Within r²SCAN, Ta$_{4}$W (space group I4/m) is found to have a n(Ta 5d) per atom summed over filled states of 4.0, a Ta 5d-band center vs. E$_{F}$ (occupied states) of -1.90 eV, a n(W 5d) per atom summed over filled states of 5.1 and a W 5d-band center vs. E$_{F}$ (occupied states) of -2.03 eV.
Within r²SCAN, CaLa$_{3}$Au$_{4}$ (space group I4/mmm) is found to have a n(La 5d) per atom summed over filled states of 2.3, a La 5d-band center vs. E$_{F}$ (occupied states) of -2.38 eV, a n(La 4f) per atom summed over filled states of 0.2, a La 4f-band center vs. E$_{F}$ (occupied states) of -2.21 eV, a n(Au 5d) per atom summed over filled states of 9.6 and an Au 5d-band center vs. E$_{F}$ (occupied states) of -4.78 eV.
C15H18N2O4S (space group P-1) was studied in r²SCAN+rVV10, where its n(N 2p) per atom summed over filled states equals 3.6, its occupied N 2p band center relative to the valence band maximum equals -4.85 eV, its n(S 3p) per atom summed over filled states equals 1.4 and its occupied S 3p band center relative to the valence band maximum equals -6.68 eV.
Within r²SCAN, Ag$_{2}$Ta$_{2}$(P$_{2}$O$_{7}$)$_{3}$ (space group P6$_{3}$/m) is found to have a n(O 2p) per atom summed over filled states of 4.8 and an occupied O 2p band center relative to the valence band maximum of -4.81 eV.
Sr$_{12}$RhAu$_{6}$ (space group R$\bar{3}$) was studied in r²SCAN, where its n(Rh 4d) per atom summed over filled states equals 9.2, its Rh 4d-band center vs. E$_{F}$ (occupied states) equals -1.83 eV, its n(Au 5d) per atom summed over filled states equals 9.9 and its Au 5d-band center vs. E$_{F}$ (occupied states) equals -4.82 eV.
Within r²SCAN, Rh$_{2}$BiSb (space group P2$_{1}$/c) is found to have a n(Rh 4d) per atom summed over filled states of 8.5, a Rh 4d-band center vs. E$_{F}$ (occupied states) of -2.64 eV, a n(Bi 6s) per atom summed over filled states of 1.7, a Bi 6s-band center vs. E$_{F}$ (occupied states) of -11.50 eV, a n(Bi 6p) per atom summed over filled states of 3.1 and a Bi 6p-band center vs. E$_{F}$ (occupied states) of -3.70 eV.
UCoGe (space group P6$_{3}$/mmc) was studied in r²SCAN, where its n(Ge 4s) per atom summed over filled states equals 1.2, its Ge 4s-band center vs. E$_{F}$ (occupied states) equals -8.76 eV, its n(Ge 4p) per atom summed over filled states equals 2.8 and its Ge 4p-band center vs. E$_{F}$ (occupied states) equals -2.66 eV.
Within r²SCAN+rVV10, C$_{10}$H$_{11}$Cl$_{2}$N$_{3}$Pd (space group P$\bar{1}$) is found to have a n(H 1s) per atom summed over filled states of 0.7, an occupied H 1s band center relative to the valence band maximum of -6.09 eV, a n(Cl 3p) per atom summed over filled states of 5.6 and an occupied Cl 3p band center relative to the valence band maximum of -1.65 eV.
CaCu9Zn2 (space group I41/amd) was studied in r²SCAN, where its n(Cu 3d) per atom summed over filled states equals 9.8, its Cu 3d-band center vs. E$_{F}$ (occupied states) equals -3.11 eV, its n(Zn 3d) per atom summed over filled states equals 10 and its Zn 3d-band center vs. E$_{F}$ (occupied states) equals -7.70 eV.
Cu$_{6}$Au$_{5}$Si (space group Immm) was studied in r²SCAN, where its n(Cu 3d) per atom summed over filled states equals 9.8, its Cu 3d-band center vs. E$_{F}$ (occupied states) equals -2.97 eV, its n(Au 5d) per atom summed over filled states equals 9.8, its Au 5d-band center vs. E$_{F}$ (occupied states) equals -4.78 eV, its n(Si 3p) per atom summed over filled states equals 3.4 and its Si 3p-band center vs. E$_{F}$ (occupied states) equals -4.38 eV.
Within r²SCAN, In$_{2}$Ga (space group C2/m) is found to have a n(Ga 4p) per atom summed over filled states of 1.7 and a Ga 4p-band center vs. E$_{F}$ (occupied states) of -3.70 eV.
Y$_{2}$CuZn$_{5}$ (space group Cmcm) was studied in r²SCAN, where its n(Y 4d) per atom summed over filled states equals 2.6, its Y 4d-band center vs. E$_{F}$ (occupied states) equals -2.02 eV, its n(Cu 3d) per atom summed over filled states equals 9.7, its Cu 3d-band center vs. E$_{F}$ (occupied states) equals -3.06 eV, its n(Zn 3d) per atom summed over filled states equals 10 and its Zn 3d-band center vs. E$_{F}$ (occupied states) equals -7.42 eV.
Within r²SCAN, Y2NiPt3In2 (space group P3m1) is found to have a n(In 5s) per atom summed over filled states of 1.2, an In 5s-band center vs. E$_{F}$ (occupied states) of -6.24 eV, a n(In 5p) per atom summed over filled states of 2.2 and an In 5p-band center vs. E$_{F}$ (occupied states) of -3.27 eV.
Ga3O3N (space group P1) was studied in r²SCAN, where its n(Ga 4s) per atom summed over filled states equals 0.6, its occupied Ga 4s band center relative to the valence band maximum equals -7.02 eV, its n(Ga 4p) per atom summed over filled states equals 0.8, its occupied Ga 4p band center relative to the valence band maximum equals -4.30 eV, its n(O 2p) per atom summed over filled states equals 4.9 and its occupied O 2p band center relative to the valence band maximum equals -4.06 eV.
CsNa$_{2}$Ge$_{17}$ (space group Fd$\bar{3}$m) was studied in r²SCAN, where its n(Cs 5p) per atom summed over filled states equals 6.0, its Cs 5p-band center vs. E$_{F}$ (occupied states) equals -10.42 eV, its n(Ge 4s) per atom summed over filled states equals 1.4, its Ge 4s-band center vs. E$_{F}$ (occupied states) equals -9.54 eV, its n(Ge 4p) per atom summed over filled states equals 2.7 and its Ge 4p-band center vs. E$_{F}$ (occupied states) equals -4.31 eV.
Within r²SCAN, Zr2VGa2 (space group P4/mbm) is found to have a n(Zr 4d) per atom summed over filled states of 3.1, a Zr 4d-band center vs. E$_{F}$ (occupied states) of -1.91 eV, a n(V 3d) per atom summed over filled states of 3.7, a V 3d-band center vs. E$_{F}$ (occupied states) of -1.57 eV, a n(Ga 4s) per atom summed over filled states of 1.1 and a Ga 4s-band center vs. E$_{F}$ (occupied states) of -6.87 eV.
Within r²SCAN+rVV10, BaLaAuTe$_{3}$ (space group Pnma) is found to have a n(Ba 5p) per atom summed over filled states of 6.0, an occupied Ba 5p band center relative to the valence band maximum of -13.52 eV, a n(La 5d) per atom summed over filled states of 2.0, a n(La 4f) per atom summed over filled states of 0.2, an occupied La 4f band center relative to the valence band maximum of -1.27 eV and a n(Au 5d) per atom summed over filled states of 9.8.
Within r²SCAN, NbNi9Sn2 (space group P4/mmm) is found to have a n(Sn 5p) per atom summed over filled states of 3.0 and a Sn 5p-band center vs. E$_{F}$ (occupied states) of -4.79 eV.
paranatrolite (Na$_{2}$Al$_{2}$Si$_{3}$O$_{10}$·3H$_{2}$O) was studied in r²SCAN, where its n(O 2p) per atom summed over filled states equals 5.2 and its occupied O 2p band center relative to the valence band maximum equals -2.58 eV.
Within r²SCAN+rVV10, LiCeSb$_{2}$ (space group P4/nmm) is found to have a n(Ce 5d) per atom summed over filled states of 2.2, a n(Ce 4f) per atom summed over filled states of 1.1, a Ce 4f-band center vs. E$_{F}$ (occupied states) of -0.37 eV, a n(Sb 5s) per atom summed over filled states of 1.6, a Sb 5s-band center vs. E$_{F}$ (occupied states) of -8.99 eV and a n(Sb 5p) per atom summed over filled states of 3.6.
Within r²SCAN+rVV10, Ba2Sn4Bi5 (space group C2/m) is found to have a n(Bi 6s) per atom summed over filled states of 1.9, a Bi 6s-band center vs. E$_{F}$ (occupied states) of -10.85 eV, a n(Bi 6p) per atom summed over filled states of 3.3 and a Bi 6p-band center vs. E$_{F}$ (occupied states) of -2.60 eV.
Cr$_{2}$OCl$_{2}$ (space group Fddd) was studied in r²SCAN+U, where its n(Cr 3d) per atom summed over filled states equals 4.5, its occupied Cr 3d band center relative to the valence band maximum equals -1.46 eV, its n(O 2p) per atom summed over filled states equals 5.1, its occupied O 2p band center relative to the valence band maximum equals -4.32 eV, its n(Cl 3p) per atom summed over filled states equals 5.5 and its occupied Cl 3p band center relative to the valence band maximum equals -3.91 eV.
Li$_{2}$PbCl$_{4}$ (space group I$\bar{4}$2d) was studied in r²SCAN, where its n(Pb 6s) per atom summed over filled states equals 2.0, its occupied Pb 6s band center relative to the valence band maximum equals -5.75 eV, its n(Pb 6p) per atom summed over filled states equals 1.2, its n(Cl 3p) per atom summed over filled states equals 5.6 and its occupied Cl 3p band center relative to the valence band maximum equals -1.56 eV.
Within r²SCAN+U, AlW$_{2}$MoO$_{8}$ (space group P2/c) is found to have a n(Al 3p) per atom summed over filled states of 0.6, an occupied Al 3p band center relative to the valence band maximum of -6.03 eV, a n(W 5d) per atom summed over filled states of 3.2, an occupied W 5d band center relative to the valence band maximum of -4.90 eV, a n(Mo 4d) per atom summed over filled states of 4.0 and an occupied Mo 4d band center relative to the valence band maximum of -2.90 eV.